reaction Ru(acac)2(CO)2* + H* → Ru(acac)(CO)2* + Hacac* on Al/Ru-terminated RuAl(110), Hacac: acetylacetone (enol), acac: acetylacetonate by rev-vdW-DF2 (remark: this method puts whole depositions too far uphill) → ΔE_r (each adsorbed species calculated separately) -0.82 eV
Co(0001) with 1.2 F per nm² on its terrace, etch step *CoF + *F → CoF2(g) (the Co is an adatom, and takes F from the terrace), 0.84 nm² cell by RPBE//r2SCAN+rVV10 (remark: not checked against measurements; the initial surface has a lower form) → reaction energy, final state the adsorbed product in its most stable form found 0.04 eV
a-Hf₂Si₂O₅N₂, reaction Si-N + HCl → Si-Cl + H-N of one molecule with one Si-N bond, one reaction site chosen for its low-lying saddle point, scissile bond 1.75 Å, target Si with a first shell of 2 O and 2 N, leaving N shared by 3 Si at 110° and 120° to the scissile bond by rev-vdW-DF2 on r2SCAN+rVV10 geometries (remark: the same calculation in r2SCAN+rVV10 missed its lab check on reaction energies; a learned potential made the glass; other bonds change too; the search is unsure in glasses with a metal; the attacked bond doesn't fully break) → net reaction energy E_rxn (reference: molecule in vacuum and empty glass matrix, negative values favorable) 0.58 eV
clean monoclinic ZrO₂(-111), reaction Zr(NMe2)4 → Zr(NMe2)3* + NMe2* (dissociative adsorption), in-plane supercell area of 1.33 nm² by RPBE//r2SCAN+rVV10 (remark: not checked against measurements; other bonds change too) → final-state energy referenced to the separated reactants 0.40 eV
diamond(100)-(2×1), with one H on each dimer atom, etch step (*C)2(*CH)CH + Cl2(g) → (*C)2CHCl + *CHCl (Cl2 breaking the C-C dimer bond), 1.01 nm² cell by rev-vdW-DF2//r2SCAN+rVV10 (remark: not checked against measurements) → energy of reaction, separated reactants to product 1.89 eV, reaction energy from the separated reactants to the product, at the best site found 1.19 eV
Al(CH₂CHCH₂)I* → Al(CH₂CHCH₂)* + I* on the Al-terminated NiAl(100) surface by r2SCAN+rVV10//rev-vdW-DF2 (remark: this method puts whole depositions too far uphill) → ΔE_r (each adsorbed species calculated separately) -0.50 eV
HCOOH* dissociation to HCOO* and H* on Rh(111) with 1.9 preadsorbed methylcyclopentadienyl groups per nm², in-plane cell area 1.57 nm² by RPBE//rev-vdW-DF2 (remark: not checked against measurements) → ΔE_r (each adsorbed species calculated separately) -0.53 eV
hydroxylated monoclinic HfO2(-111), with 2.3 terminal OH and 2.3 bridging OH per nm², reaction O-H* + O-Zr(NMe2)3* → (O)2Zr(NMe2)2* + HNMe2 (later ligand exchange; following O-H* + Zr(NMe2)4 → O-Zr(NMe2)3* + HNMe2; the grafted Zr is bonded to two O of the surface), 1.31 nm² cell by rev-vdW-DF2//r2SCAN+rVV10 (remark: not checked against measurements) → reaction energy to the separated products at the best site found 0.89 eV